Formula	System	Functional	Remark	Result
CoCp2 adsorbed on Co/Si-terminated CoSi(100) precovered with 5.1 CH3 per nm²	in-plane cell area 1.56 nm²	RPBE//rev-vdW-DF2	the same calculation in rev-vdW-DF2 missed its lab check on clean surfaces	binding energy to the surface (negative if bound) 0.73 eV; ΔE_ads relative to the clean surface (positive = weaker adsorption) 1.01 eV
N2H4 adsorbed at a hydroxylated β-Ga2O3(010) surface with 5.8 singly coordinated and 5.8 bridging OH per nm²	adsorbed as the whole molecule, 0.73 per square nanometre	r2SCAN+rVV10	not checked against measurements	ΔE_ads (negative means binding) -1.57 eV
CH3 adsorbed on Si-terminated MnP-type RhSi(011) (axes b < a < c) precovered with 8.8 Cl per nm²	1.58 nm² cell	optB88-vdW//rev-vdW-DF2	the same calculation in rev-vdW-DF2 missed its lab check on clean surfaces	binding energy to the surface (negative if bound) -1.99 eV; ΔE_ads relative to the clean surface (positive = weaker adsorption) 0.63 eV
Al(NMe2)3 adsorbed on bare monoclinic ZrO2(-111)	adsorbed as the whole molecule, 0.75 per square nanometre	HSE06-D3//r2SCAN+rVV10	not checked against measurements; counts from the monomer, though the vapour can be largely dimers	ΔE_ads (negative means binding) -4.28 eV
SiH2I2 adsorbed on Si-terminated tetragonal WSi2(112) precovered with 18.5 W per nm²	1.24 nm² cell	rev-vdW-DF2	this method missed its lab check on clean surfaces; an adsorbed state may be short-lived; it may split as it lands; the layer is metastable	binding energy to the surface (negative if bound) -2.08 eV
PH3 on GaN(10-10) with every top Ga capped by one NH2 and every top N capped by one H	adsorbed as the whole molecule, 1.01 per square nanometre	HSE06-D3//r2SCAN+rVV10	not checked against measurements	ΔE_ads (negative means binding) -0.31 eV
NH2 adsorbed at the bare WC(0001) surface terminated by W atoms	adsorbed as the whole molecule, 1.14 per square nanometre	RPBE	the same calculation in r2SCAN+rVV10 missed its lab check; at best metastable, as a reacted form is lower in r2SCAN+rVV10	ΔE_ads (negative means binding) -3.23 eV
MoCp2Cl2 adsorbed on Mo(110) precovered with 9.1 CO per nm²	1.75 nm² cell	RPBE//rev-vdW-DF2	the same calculation in rev-vdW-DF2 missed its lab check on clean surfaces; an adsorbed state may be short-lived	binding energy to the surface (negative if bound) 0.62 eV
SiCl3OCH3 adsorbed on Si-terminated ZrSi2(021) (axes c < a < b)	-	r2SCAN+rVV10//rev-vdW-DF2	the same calculation in rev-vdW-DF2 missed its lab check; an adsorbed state has a lower form, perhaps behind a barrier	binding energy to the surface (negative if bound) -0.47 eV; formation energy, gas references CH4, H2O, SiH4, HCl and H2 -2.75 eV
adsorbed AlCl3 on the aluminum-terminated (110) surface of Al3Ti already bearing 3.6 CH3CH(CH3)O per square nanometer	in-plane cell area 1.4 nm²	rev-vdW-DF2	this method missed its lab check on clean surfaces; the layer rearranges into a higher form than its reference, and a lower one may exist; an adsorbed state may be short-lived	binding energy to the surface (negative if bound) -1.93 eV; ΔE_ads relative to the clean surface (positive = weaker adsorption) 0.13 eV
SiHMe3 adsorbed on fluorinated bixbyite Y2O3(111), with 3.1 bridging F per nm²	adsorbed as the whole molecule, 0.52 per square nanometre	HSE06-D3//r2SCAN+rVV10	not checked against measurements	ΔE_ads (negative means binding) -1.14 eV
GaEt3 adsorbed on fluorinated rutile SnO2(110), with 4.7 terminal F and 4.7 bridging F per nm²	adsorbed as the whole molecule, 0.78 per square nanometre	RPBE-D3//r2SCAN+rVV10	not checked against measurements; the gap nearly closes, so it's sensitive to the cell and method; depends on the slab's thickness; at best metastable, as a reacted form is lower in r2SCAN+rVV10	ΔE_ads (negative means binding) -1.64 eV
Mo(CO)6 on the Si0.5Ge0.5(100) surface bearing OH on Si and H on Ge of every dimer in the alternate-side configuration	adsorbed as the whole molecule, 0.82 per square nanometre	rev-vdW-DF2//r2SCAN+rVV10	not checked against measurements; one random arrangement of the alloy	ΔE_ads (negative means binding) -0.50 eV
MoO2Cl2/Ag(111), clean surface	adsorbed as the whole molecule, 0.87 per square nanometre	vdW-DF2	the same calculation in r2SCAN+rVV10 missed its lab check	ΔE_ads (negative means binding) -0.51 eV
Si2H6/hydroxylated bixbyite In2O3(111), bridging OH density 3.4 nm⁻²	adsorbed as the whole molecule, 0.56 per square nanometre	RPBE-D3//r2SCAN+rVV10	not checked against measurements; at best metastable, as a reacted form is lower in r2SCAN+rVV10; a bond of the surface opens	ΔE_ads (negative means binding) -0.33 eV
OH adsorbed on GaAs(110), with one OH on each top Ga and one H on each top As	adsorbed as the whole molecule, 0.74 per square nanometre	HSE06-D3//r2SCAN+rVV10	not checked against measurements; the surface is metastable, as it has a lower form; at best metastable, as a reacted form is lower in r2SCAN+rVV10; a bond of the surface opens	ΔE_ads (negative means binding) -1.58 eV